Computed values

| Crystal | Space group | Method | Volume per atom [Å³ per atom] |
|---|---|---|---|
| YMnSi | P4/nmm | r2SCAN meta-GGA | 19.3 |